Calculated properties

Within PBEsol+D3(BJ), CuP2 [P21/c, monoclinic] (remark: doubtful: it includes the strain energy of another functional's geometry) is found to have an E_form of -0.1 eV per atom. Experimentally, it has a formation enthalpy of -0.419 eV/atom (298 K).
Within DFT (PBEsol), ordered PbSnSe1.25S0.25Te0.5 [Fmm2, orthorhombic] is found to have an E_form of -0.4 eV per atom.
Hf6C3O2 [C2/m] was studied in SCAN+rVV10 (remark: doubtful: it includes the strain energy of another functional's geometry), where its E_form equals -1.7 eV per atom.
LaFAt2 [R3m, rhombohedral] was studied in DFT (LDA) (remark: doubtful: it includes the strain energy of another functional's geometry), where its E_form equals -2.5 eV per atom.